Simulation summary

B2H6 on the bare cobalt (0001) surface (coverage 1.19 per nm², reacted: split into B2H5 (on Co) and H (on Co), 2 B-H bonds opened) was studied in r2SCAN+rVV10, where its net Bader charge on the adsorbate's original atoms equals -0.93 e, its work function change on adsorption equals -0.32 eV and its magnitude of the adsorbate's Hirshfeld spin moment equals 0.05 μB.
SiH4 adsorbed on bare Ru(0001) (coverage 0.99 per nm², reacted: split into SiH (on Ru) and 3 × H (on Ru), 3 Si-H bonds opened) was studied in r2SCAN+rVV10, where its net Bader charge on the adsorbate's original atoms equals -0.06 e and its work function change on adsorption equals -0.22 eV.
Within r2SCAN+rVV10, XeF2 on clean RuAl(110) (coverage 1.00 per nm², reacted: split into Xe (on Ru), F (on Al) and F (on Al and Ru), 2 Xe-F bonds opened) is found to have a net Bader charge on the adsorbate's original atoms of -1.66 e and a work function change on adsorption of -0.16 eV.
Within r2SCAN+rVV10, GaCl3 on the bare copper (111) surface (coverage 1.14 per nm², reacted: split into GaCl (on Cu) and 2 × Cl (on Cu), 2 Ga-Cl bonds opened) is found to have a net Bader charge on the adsorbate's original atoms of -0.89 e and a work function change on adsorption of 0.46 eV.
SOCl2 on the bare tungsten (110) surface (coverage 0.88 per nm², reacted: split into S (on W), O (on W) and 2 × Cl (on W), 1 S-O and 2 S-Cl bonds opened) was studied in r2SCAN+rVV10, where its net Bader charge on the adsorbate's original atoms equals -3.34 e and its work function change on adsorption equals -0.27 eV.
Si0.5Ge0.5(100)-(2×1) with H-capped dimers (one H per dimer atom) and adsorbed F2 (coverage 0.82 per nm², reacted: split into 2 × F (on Si), 1 F-F bond opened) was studied in r2SCAN+rVV10 (remark: one random arrangement of the alloy), where its net Bader charge on the adsorbate's original atoms equals -1.77 e and its vacuum level shift on adsorption equals 0.19 eV.